Task: estimate the DFT (PBEsol) result for NbMoCN [P3m1].
Answer: density of states N(E) averaged over approximately EF ± 0.4 eV 0.312 states/eV per atom

Q: What does DFT (PBE) give for cubic Laves phase SrPd2 [Fd-3m]?
A: The density of states N(E) averaged over approximately EF ± 0.4 eV is 0.454 states/eV per atom.

Q: What does PBE+D3(BJ) give for CsCl-type LiPb?
A: The density of states N(E) averaged over approximately EF ± 0.4 eV is 0.335 states/eV per atom.

Task: estimate the DFT (PBE) result for a Ga atom occupying a Si lattice site in cubic MoSi [P213] (12.5% Ga doping) (remark: doubtful: the average over energy may be far from the value at the Fermi level itself, and can even change the other way).
Answer: density of states N(E) averaged over approximately EF ± 0.4 eV 0.652 states/eV per atom

Task: estimate the optB88-vdW result for Ga substituting for Si (site 4 of 6) in IrPdSi2 [Pmm2] (16.7% Ga).
Answer: density of states N(E) averaged over approximately EF ± 0.4 eV 0.316 states/eV per atom

Task: estimate the GFN1-xTB (tight binding) result for a Mo atom occupying a W lattice site in hexagonal NbWSe4 [P-6m2] (1 out of 4).
Answer: density of states N(E) averaged over approximately EF ± 0.4 eV 0.543 states/eV per atom

Task: estimate the r2SCAN meta-GGA result for monoclinic Ru3IrO8 [P2/m].
Answer: density of states N(E) averaged over approximately EF ± 0.4 eV 0.511 states/eV per atom

Q: What does DFT (PBE) give for orthorhombic PdSi?
A: The density of states N(E) averaged over approximately EF ± 0.4 eV is 0.259 states/eV per atom.

Q: What does DFT (PBE) give for a neutral Ge antisite on the Si site in tetragonal Si2CGe [P-4m2] (biaxial ε∥ = -1%, (001) plane in the ordered lattice's basis, cell size 32 atoms)?
A: The density of states N(E) averaged over approximately EF ± 0.4 eV is 0.192 states/eV per atom.

Task: estimate the WC result for cubic FeMn [Pm-3m].
Answer: density of states N(E) averaged over approximately EF ± 0.4 eV 1.225 states/eV per atom, spin polarization near the Fermi level 56.04 % and highest spin moment of any atom 1.611 μB

Q: What does LDA (VWN) give for Fe5Ni3 [C222] (under +2% of biaxial strain in the (001) plane ({110} on the underlying cubic axes))?
A: The density of states N(E) averaged over approximately EF ± 0.4 eV is 1.249 states/eV per atom, the spin polarization near the Fermi level is -25.15 % and the highest spin moment of any atom is 2.535 μB.

Task: estimate the vdW-DF-cx result for S substituting for Se (next to 1 Mo and 2 Nb) in NbMoSe4 [Pmma] (1 in 16) (remark: doubtful: the cells may differ in a second way, such as a distortion that only some of them made, so their differences needn't come from the stated change).
Answer: density of states N(E) averaged over approximately EF ± 0.4 eV 0.454 states/eV per atom

Task: estimate the WC result for orthorhombic YIrAl [Imma].
Answer: density of states N(E) averaged over approximately EF ± 0.4 eV 0.629 states/eV per atom

Task: estimate the DFT (PBEsol) result for tetragonal LiLaAg2 [P4/mmm].
Answer: density of states N(E) averaged over approximately EF ± 0.4 eV 0.607 states/eV per atom

Q: What does rev-vdW-DF2 give for hexagonal NbWS2Te2 [P-6m2]?
A: The density of states N(E) averaged over approximately EF ± 0.4 eV is 0.518 states/eV per atom, the shear modulus (VRH average) is 13.40 GPa, the E_VRH is 36.27 GPa, the elastic tensor component C11 is 81.72 GPa, the elastic tensor component C12 is 67.20 GPa and the elastic tensor component C13 is 13.77 GPa.

Task: estimate the DFT (PBE) result for a neutral H interstitial defect in orthorhombic WMo [Cmmm] (periodic cell with 32 atoms).
Answer: density of states N(E) averaged over approximately EF ± 0.4 eV 0.578 states/eV per atom

Task: estimate the vdW-DF-cx result for a neutral Ca vacancy (next to 16 Al) in Ca2CuAl7 [P4mm] (40-atom cell).
Answer: density of states N(E) averaged over approximately EF ± 0.4 eV 0.306 states/eV per atom

Q: What does PBE+D3(BJ) give for a neutral Sb monovacancy (next to 3 Ga and 1 In) in trigonal In2GaSb3 [P3m1] (periodic cell with 24 atoms) (remark: doubtful)?
A: The density of states N(E) averaged over approximately EF ± 0.4 eV is 0.170 states/eV per atom.

Q: What does r²SCAN+SOC give for a P atom occupying a Se lattice site (next to 3 Ti) in a sheet of TaTi2Se6 (16.7% P doping)?
A: The density of states N(E) averaged over approximately EF ± 0.4 eV is 0.203 states/eV per atom.

Task: estimate the r2SCAN meta-GGA result for Nb substituting for Ta in BaTaO3 [Pm-3m] (25% Nb).
Answer: density of states N(E) averaged over approximately EF ± 0.4 eV 0.245 states/eV per atom

Q: What does SCAN give for orthorhombic VHf2NbC4 [Pmmm]?
A: The density of states N(E) averaged over approximately EF ± 0.4 eV is 0.364 states/eV per atom.

Q: What does DFT (PBEsol) give for a Pt atom occupying a Ni lattice site (9-fold site) in hexagonal Ni2Al5 [P63/mmc] (1 out of 8)?
A: The density of states N(E) averaged over approximately EF ± 0.4 eV is 0.341 states/eV per atom.

Task: estimate the DFT (PBE) result for a Ga atom occupying a Si lattice site in monoclinic WGeSi [C2/m] (1 out of 12).
Answer: density of states N(E) averaged over approximately EF ± 0.4 eV 0.209 states/eV per atom

Q: What does DFT (PBEsol) give for Br substituting for Te (3-fold site) in Al2Bi2Te3 [R-3m] (1 in 12)?
A: The density of states N(E) averaged over approximately EF ± 0.4 eV is 0.262 states/eV per atom.